Computed values

* Ta3In intermetallic [Pm-3n, No. 223]: DFT-HSE06 calculated energy band gap 0.00 eV
* BrCsF2 [Pnnm, No. 58], +1.5% isotropic strain within the (010) plane: TASK calculated energy band gap 4.51 eV
* F2O6P2Ti [P-3m1, No. 164], +1.5% biaxial strain in (0001), no Poisson relaxation: TASK calculated energy band gap 3.13 eV
* RaCd2Sb2 [P-3m1], at 2 GPa: DFT (LDA) calculated energy band gap 0.00 eV
* Hf2PtS5Se [P3m1, No. 156], uniaxially strained by +2% along [1-100], zero transverse strain: rVV10 calculated energy band gap 0.62 eV
* potassium sodium cadmium telluride (KNaCdTe2) [I-4m2, No. 119]: DFT-HSE06 calculated energy band gap 1.74 eV
* cesium indium selenide (CsInSe2) [I-4m2, No. 119]: DFT-PBEsol calculated energy band gap 1.02 eV; vs measured: CsInSe2 (phase not stated): band gap = 2.81 eV
* Sc2GeS4 [R-3m], on the lattice of Sc2GeSe4: SCAN calculated energy band gap 0.00 eV
* BePbSSe [R3m, No. 160]: DFT-HSE06 calculated energy band gap 1.47 eV
* strontium niobium oxide (SrNbO3) [R-3c, No. 167]: DFT-HSE06 calculated energy band gap 0.00 eV
* AsB2P [P-4m2, No. 115], P = 16 GPa: DFT-r2SCAN calculated energy band gap 1.19 eV
* Zr4NiRu intermetallic [I422, No. 97]: DFT-HSE06 calculated energy band gap 0.00 eV